DFT results

compound	case	functional	remark	result
amorphous In-Ga oxide (In:Ga = 1:1)	O atom (bonded to 1 In and 2 Ga at 1.83 to 2.23 Å), defect-free, quenched sample 2	LAK on r²SCAN geometries	such values missed their lab check; a learned potential made the glass	¹⁷O C_Q 6.20 MHz
a-InGaO (In:Ga = 1:5)	O atom (bonded to 1 In and 2 Ga at 1.81 to 2.32 Å), undefected host, quenched structure no. 1	HSE06 on r²SCAN geometries	such values missed their lab check; a learned potential made the glass	¹⁷O C_Q 5.46 MHz
amorphous indium gallium zinc oxide with an atomic ratio of In:Ga:Zn = 3:1:2	O atom (bonded to 1 In, 1 Ga and 1 Zn at 1.82 to 2.13 Å), undefected host, quenched structure no. 7	HSE06 on r²SCAN geometries	such values missed their lab check; a learned potential made the glass	¹⁷O C_Q 5.64 MHz
a-GaZnO (Ga:Zn = 2:1)	O atom (bonded to 2 Ga and 1 Zn; 3.26 Å from the defect) at an O vacancy holding one H (charge +1; as H on metal; the missing O was bonded to 3 Ga; nearest metals Ga at 1.8 Å, Ga at 2.0 Å, Ga at 2.3 Å, Zn at 3.2 Å and Ga at 3.3 Å)	HSE06 on r²SCAN geometries	such values missed their lab check; a learned potential made the glass	¹⁷O C_Q 6.33 MHz
amorphous InGaZnO4 generated with a cooling rate of 3 K/ps	O atom (bonded to 1 In and 2 Ga at 1.84 to 2.09 Å), undefected host, quenched structure no. 7	HSE06 on r²SCAN geometries	such values missed their lab check; a learned potential made the glass	¹⁷O C_Q 6.10 MHz
a-InGaO (In:Ga = 3:1)	O atom (bonded to 2 In and 1 Ga; to 3 In and 1 Ga without the defect; 2.97 Å from the defect) at interstitial H (charge -1; as H on metal; nearest metals In at 1.8 Å, In at 2.0 Å, Ga at 3.3 Å, Ga at 3.4 Å and Ga at 3.5 Å)	HSE06 on r²SCAN geometries	such values missed their lab check; a learned potential made the glass; usually not the lowest form at this charge; includes a lasting rearrangement of the glass; the sign means little, as η is near 1	¹⁷O C_Q 4.19 MHz
Ga2O3 in the amorphous state	O atom (bonded to 3 Ga at 1.85 to 1.98 Å) (the higher in coupling of 2 such), undefected host, quenched structure no. 3	LAK on r²SCAN geometries	such values missed their lab check; a learned potential made the glass	¹⁷O C_Q 3.60 MHz
amorphous indium gallium zinc oxide with an atomic ratio of In:Ga:Zn = 2:3:1	O atom (bonded to 1 In, 1 Ga and 1 Zn; to 1 In and 2 Ga without the defect; 2.58 Å from the defect) at interstitial H (charge -1; as H on metal; nearest metals Ga at 1.6 Å, Zn at 1.7 Å, Ga at 2.5 Å, Ga at 3.0 Å and In at 3.0 Å)	LAK on r²SCAN geometries	such values missed their lab check; a learned potential made the glass; usually not the lowest form at this charge; includes a lasting rearrangement of the glass; the sign means little, as η is near 1	¹⁷O C_Q 3.83 MHz
amorphous indium gallium zinc oxide with an atomic ratio of In:Ga:Zn = 1:1:4	O atom (bonded to 1 In and 3 Zn; 2.99 Å from the defect) at interstitial H (charge +1; as a hydroxyl; nearest metals In at 2.5 Å, Zn at 2.5 Å, Zn at 2.5 Å, Zn at 2.7 Å and In at 2.8 Å)	HSE06 on r²SCAN geometries	such values missed their lab check; a learned potential made the glass; includes a lasting rearrangement of the glass	¹⁷O C_Q -1.74 MHz
amorphous indium gallium zinc oxide with an atomic ratio of In:Ga:Zn = 2:1:1	O atom (neighbours Zn at 1.89 Å (which has 3 O), Zn at 2.00 Å (4 O), In at 2.11 Å (5 O), In at 2.26 Å (6 O); 2.7 Å from the defect) at an O vacancy holding one H (charge +1; as H on metal; the missing O was bonded to 2 In and 2 Zn; nearest metals Zn at 2.0 Å, In at 2.2 Å, In at 2.2 Å, Zn at 2.5 Å and Zn at 3.5 Å)	DFT-r2SCAN	such values missed their lab check; a learned potential made the glass	¹⁷O C_Q 2.09 MHz; EFG asymmetry parameter η 0.54
In2O3 in the amorphous state	O atom (bonded to 4 In; 2.63 Å from the defect) at an O vacancy holding two H (charge +2; as one H on metal and a hydroxyl; the missing O was bonded to 4 In; nearest metals In at 2.0 Å, In at 2.3 Å, In at 2.4 Å, In at 3.0 Å and In at 3.7 Å)	HSE06 on r²SCAN geometries	such values missed their lab check; a learned potential made the glass	¹⁷O C_Q 2.92 MHz
a-GaZnO (Ga:Zn = 1:5)	O atom (bonded to 4 Zn; 3.35 Å from the defect) at an O vacancy (charge +2; the missing O was bonded to 1 Ga and 2 Zn; nearest metals Zn at 2.3 Å, Zn at 2.6 Å, Zn at 2.7 Å, Zn at 2.7 Å and Ga at 3.1 Å)	LAK on r²SCAN geometries	such values missed their lab check; a learned potential made the glass; includes a lasting rearrangement of the glass	¹⁷O C_Q 2.38 MHz
amorphous indium gallium zinc oxide with an atomic ratio of In:Ga:Zn = 2:1:2	O atom (neighbours Zn at 1.98 Å (which has 4 O), Zn at 2.00 Å (4 O), In at 2.09 Å (5 O), Zn at 2.16 Å (5 O); 2.48 Å from the defect) at interstitial H (charge -1; as H on metal; nearest metals Zn at 1.5 Å, Zn at 1.9 Å, Zn at 2.3 Å, In at 2.7 Å and Zn at 3.3 Å)	DFT-r2SCAN	such values missed their lab check; a learned potential made the glass; usually not the lowest form at this charge; includes a lasting rearrangement of the glass; the sign means little, as η is near 1	¹⁷O C_Q 3.36 MHz; EFG asymmetry parameter η 0.96
amorphous indium gallium zinc oxide with an atomic ratio of In:Ga:Zn = 4:1:1	O atom (bonded to 4 In at 2.13 to 2.28 Å) (the lower in coupling of 2 such), undefected host, quenched structure no. 2	HSE06 on r²SCAN geometries	such values missed their lab check; a learned potential made the glass	¹⁷O C_Q -1.89 MHz
amorphous In-Ga-Zn oxide (In:Ga:Zn = 5:1:3)	O atom (bonded to 1 In, 1 Ga and 1 Zn at 1.77 to 2.09 Å), defect-free, quenched sample 2	LAK on r²SCAN geometries	such values missed their lab check; a learned potential made the glass	¹⁷O C_Q 4.38 MHz
amorphous In-Ga-Zn oxide (In:Ga:Zn = 1:1:2)	O atom (bonded to 1 In, 1 Ga and 2 Zn at 1.95 to 2.16 Å), defect-free, quenched sample 2	DFT-r2SCAN	such values missed their lab check; a learned potential made the glass	¹⁷O C_Q -2.31 MHz; EFG asymmetry parameter η 0.30
a-InZnO (In:Zn = 1:5)	O atom (bonded to 1 In and 3 Zn at 1.92 to 2.11 Å), undefected host, quenched structure no. 1	HSE06 on r²SCAN geometries	such values missed their lab check; a learned potential made the glass	¹⁷O C_Q -1.94 MHz
amorphous In-Ga-Zn oxide (In:Ga:Zn = 3:2:1)	O atom (bonded to 2 In and 1 Ga at 1.83 to 2.11 Å), defect-free, quenched sample 2	LAK on r²SCAN geometries	such values missed their lab check; a learned potential made the glass	¹⁷O C_Q 4.93 MHz
amorphous indium gallium zinc oxide with an atomic ratio of In:Ga:Zn = 1:3:2	O atom (bonded to 2 In and 1 Ga; 3.59 Å from the defect) at an O vacancy (charge 0; the missing O was bonded to 2 In and 1 Ga; nearest metals Ga at 1.6 Å, In at 1.7 Å, In at 2.2 Å, Zn at 2.7 Å and Ga at 2.7 Å)	LAK on r²SCAN geometries	such values missed their lab check; a learned potential made the glass	¹⁷O C_Q 4.98 MHz
amorphous In-Ga-Zn oxide (In:Ga:Zn = 5:1:6)	O atom (bonded to 2 In and 1 Zn; to 4 In without the defect; 2.53 Å from the defect) at interstitial H (charge -1; as H on metal; nearest metals In at 1.9 Å, In at 1.9 Å, In at 2.8 Å, Zn at 3.0 Å and Zn at 3.2 Å)	DFT-r2SCAN	such values missed their lab check; a learned potential made the glass; usually not the lowest form at this charge	¹⁷O C_Q -4.28 MHz; EFG asymmetry parameter η 0.82
amorphous indium gallium zinc oxide with an atomic ratio of In:Ga:Zn = 10:1:1	O atom (bonded to 3 In; 3.57 Å from the defect) at interstitial H (charge -1; as a hydroxyl; nearest metals In at 2.4 Å, In at 2.5 Å, In at 2.6 Å, In at 2.9 Å and In at 3.1 Å)	DFT-r2SCAN	such values missed their lab check; a learned potential made the glass; it may ionize in a larger cell; metals trap two of the electrons, and in HSE06 such forms are almost never as stable as charge +1	¹⁷O C_Q 5.13 MHz; EFG asymmetry parameter η 0.26
amorphous In-Ga-Zn oxide (In:Ga:Zn = 2:2:1)	O atom (bonded to 1 In and 3 Ga at 1.85 to 2.36 Å), defect-free, quenched sample 5	LAK on r²SCAN geometries	such values missed their lab check; a learned potential made the glass	¹⁷O C_Q 2.82 MHz
a-InGaO (In:Ga = 1:2)	O atom (bonded to 2 In and 1 Ga; 2.41 Å from the defect) at interstitial H (charge -1; as a hydroxyl; nearest metals In at 2.4 Å, In at 2.7 Å, In at 2.7 Å, In at 2.8 Å and In at 3.0 Å)	HSE06 on r²SCAN geometries	such values missed their lab check; a learned potential made the glass; it may ionize in a larger cell; metals trap two of the electrons, and in HSE06 such forms are almost never as stable as charge +1; includes a lasting rearrangement of the glass	¹⁷O C_Q 5.75 MHz
amorphous indium gallium zinc oxide with an atomic ratio of In:Ga:Zn = 4:2:3	O atom (bonded to 3 In and 1 Zn at 2.06 to 2.20 Å), undefected host, quenched structure no. 1	r²SCAN with semicore states	such values missed their lab check; a learned potential made the glass	¹⁷O C_Q 1.90 MHz
amorphous indium gallium zinc oxide with an atomic ratio of In:Ga:Zn = 2:1:3	O atom (neighbours Zn at 1.94 Å (which has 4 O), Zn at 1.99 Å (4 O), In at 2.10 Å (6 O), In at 2.25 Å (5 O); 2.75 Å from the defect) at an O vacancy holding one H (charge -1; as H on metal; the missing O was bonded to 2 In and 1 Zn; nearest metals Zn at 1.8 Å, In at 2.1 Å, In at 2.3 Å, In at 3.3 Å and In at 3.4 Å)	LAK on r²SCAN geometries	such values missed their lab check; a learned potential made the glass; metals trap two of the electrons, and in HSE06 such forms are almost never as stable as charge +1; includes a lasting rearrangement of the glass	¹⁷O C_Q -2.10 MHz; EFG asymmetry parameter η 0.45
amorphous indium gallium zinc oxide with an atomic ratio of In:Ga:Zn = 1:3:6	O atom (bonded to 4 Zn; 2.96 Å from the defect) at an O vacancy (charge +2; the missing O was bonded to 4 Zn; nearest metals Zn at 2.2 Å, Zn at 2.3 Å, Zn at 2.5 Å, Zn at 2.6 Å and Zn at 2.7 Å)	HSE06 on r²SCAN geometries	such values missed their lab check; a learned potential made the glass	¹⁷O C_Q 3.29 MHz
a-InGaO (In:Ga = 2:1)	O atom (bonded to 3 In and 1 Ga; 3.01 Å from the defect) at an O vacancy holding one H (charge +1; as H on metal; the missing O was bonded to 2 In and 1 Ga; nearest metals In at 2.0 Å, In at 2.1 Å, Ga at 2.8 Å, In at 3.1 Å and Ga at 3.2 Å)	HSE06 on r²SCAN geometries	such values missed their lab check; a learned potential made the glass; includes a lasting rearrangement of the glass; the sign means little, as η is near 1	¹⁷O C_Q 1.72 MHz
a-GaZnO (Ga:Zn = 1:2)	O atom (bonded to 1 Ga and 3 Zn; 2.96 Å from the defect) at interstitial H (charge -1; as H on metal; nearest metals Zn at 1.7 Å, Zn at 1.7 Å, Zn at 2.8 Å, Ga at 2.8 Å and Zn at 3.1 Å)	DFT-r2SCAN	such values missed their lab check; a learned potential made the glass; usually not the lowest form at this charge	¹⁷O C_Q -2.10 MHz; EFG asymmetry parameter η 0.85